Simulation summary

near-interface O dangling bond back-bonded to three Hf for amorphous HfO2 on monolayer WS2, 1.4 Å into the amorphous HfO2 from interface 2, total charge 0, reaction: O-H + H′2 → O-H′ + HH′ by RPBE (remark: one path at one site in one model; more than one step, with one saddle converged; not checked against measurements) => energy of the transition state with respect to a lone neutral passivated site and a free H2 molecule 1.84 eV
N dangling bond (backed by two Si) near the interface of Si4O5N2 on Si(001), 4.6 Å into the amorphous Si4O5N2 from interface 2, total charge 0, reaction: N-H + H′2 → N-H′ + HH′ by RPBE (remark: one path at one site in one model; not checked against measurements) => energy of the transition state with respect to a lone neutral passivated site and a free H2 molecule 3.31 eV, product-state energy referenced to the isolated neutral passivated defect and gaseous H2 0.37 eV